DFT results

## LiFeP (P4/nmm), neutral Fe vacancy, 24-atom cell
vdW-DF-C09 results
near-Fermi-level density of states (DOS, window half-width ≈ 0.4 eV): 0.506 states/eV per atom

## trigonal InGaSe$_2$ (P-3m1, no. 164)
MACE-MPA-0+D3(BJ) (machine-learned potential) results
elastic constant C$_{44}$: 11.00 GPa
Poisson's ratio from the Hill-averaged bulk and shear moduli: 0.269

## orthorhombic NiAl$_3$ (Cmmm, no. 65), substitutional Pd on the Ni site, 12.5% Pd substitution
r2SCAN+rVV10 results
near-Fermi-level density of states (DOS, window half-width ≈ 0.4 eV): 0.398 states/eV per atom

## orthorhombic Ga$_3$Sb$_2$P (Imm2, no. 44)
r2SCAN meta-GGA results
E$_{form}$: -0.29 eV atom⁻¹